| Crystal | Symmetry | Functional | Result |
|---|---|---|---|
| TaIrRhZn | I-4m2 | HSE06 | bulk modulus B_0 258 GPa |
| CaCsBr2Cl | Cmmm | PBEsol+D3(BJ) | conduction-band effective mass 0.59 m₀ |